DFT results

an O vacancy with added H near the interface of amorphous Al2O3 on ZnO(11-20), 0.5 Å into the ZnO from interface 1 / r2SCAN meta-GGA (remark: one site in one model; shallow levels aren't counted; the passivant doesn't stay bonded at the defect; its depth differs with its charge) / stable charge state q at EF = EV (ZnO): 3 e / stable charge state at the CBM of ZnO: 1 e